Computed values

Ru(0001)-p(2×2)-O (θ = 1/4, hcp sites), surface Ru atom (bonded to O and 9 Ru, and to C of the adsorbate; 1.1 Å below the adsorbate-free surface's top heavy atom; one of 2 alike) beside intact adsorbed CH3, adsorbed at an areal density of 0.99/nm² | r2SCAN+rVV10 | internuclear distance of the ruthenium-oxygen bond: 2.05 Å | shortest Ru-Ru bond distance: 2.55 Å | largest bonded Ru–Ru distance: 2.87 Å | surface–adsorbate Ru–C bond length: 2.29 Å